Within rev-vdW-DF2, the CH₃F* → CH₃* + F* step on a θ-CuAl₂(101) slab with mixed Al/Cu termination is found to have a dTS(C-F), breaking bond of 1.87 Å, a modulus of the imaginary harmonic frequency of the transition structure on a rigid slab of 508 1/cm, a net QTAIM charge on the adsorbate in the transition state of -0.46 e and a ZPVE correction to the forward barrier height of -0.10 eV.